DFT results

TiGeO₄ (C2/m, monoclinic), C2/m configuration, 75% heteroatomic pairs by DFT-HSE06 (remark: doubtful: it includes the strain energy of another functional's geometry) -> relative energy taking the C2/m atomic ordering with 25% unlike-species pairs as zero -9.321 meV/atom